Computed values

Crystal & Symmetry & Functional & B$_0$ [GPa] & expt. \\
\hline
B8P2As2BiSb3 & Pm & PET-OMAD-S (machine-learned potential) & 118 & - \\
Ba$_2$Au$_6$Tl$_3$In$_3$ intermetallic & Pm & r2SCAN meta-GGA & 57 & - \\
Sc$_3$O (scandium oxide) & R$\bar{3}$c & MACE-MPA-0 (machine-learned potential) & 91 & - \\
NiAu$_5$Cu$_6$ intermetallic & Cmmm & MACE-MPA-0 (machine-learned potential) & 137 & - \\
LaScVAsO$_8$ & I$\bar{4}$m2 & PET-MAD-S 1.6 (machine-learned potential) & 124 & - \\
CsRbSe & P4/nmm & r2SCAN meta-GGA & 14 & - \\
Pd$_5$Sn intermetallic & Cmmm & SevenNet-0 (machine-learned potential) & 161 & - \\
Zr$_6$GaSb$_2$ (zirconium gallium antimonide) & P$\bar{6}$2m & PET-MAD-S 1.6 (machine-learned potential) & 104 & - \\
ZnN$_6$ (zinc nitride) & C2 & DFT (PBEsol) & 17 & - \\
Cd$_2$Hg$_4$S$_5$Te & P3 & PET-OMat-S (machine-learned potential) & 47 & - \\
L12 Fe$_3$Ge & - & r2SCAN meta-GGA & 165 & - \\
Cs$_4$CrSeS$_3$ & Cm & PET-OMat-S (machine-learned potential) & 13 & - \\
Co$_3$Tl$_2$O$_8$ (cobalt thallium oxide) & C2/m & r2SCAN meta-GGA & 174 & - \\
TaNb$_3$C$_2$ (tantalum niobium carbide) & Pmn2$_1$ & PET-MAD-S 1.6 (machine-learned potential) & 215 & - \\
Ni$_5$Sn intermetallic & Cmmm & MACE-MPA-0 (machine-learned potential) & 172 & - \\
CaAgCu$_4$ intermetallic & I$\bar{4}$m2 & SevenNet-0 (machine-learned potential) & 96 & - \\
Ba$_2$PbCaSe$_3$S & P1 & PET-MAD-S 1.6 (machine-learned potential) & 46 & - \\
Ti$_2$V$_3$Si$_4$ (titanium vanadium silicide) & P2$_1$/c & PET-OMat-S (machine-learned potential) & 169 & - \\
La$_5$YP$_2$S$_4$ & P1 & PET-MAD-S 1.6 (machine-learned potential) & 76 & - \\
Rb$_2$Na$_2$Cd$_2$TeSe$_3$ & Pm & DFT (PBEsol) & 17 & - \\
VSiSb & P4/nmm & DFT (PBEsol) & 142 & - \\
cubic AlP & - & B3LYP+SOC & 84 & bulk modulus = 95 GPa \\
Hf$_2$WPt intermetallic & Cmmm & r2SCAN meta-GGA & 190 & - \\
AgAlTeSe & I2$_1$2$_1$2$_1$ & DFT (PBEsol) & 55 & - \\